Q: What does PW91 give for ZnInGaTe₄ (space group I4̄)?
A: The hole effective mass (harmonic mean over directions) is 0.195 mₑ.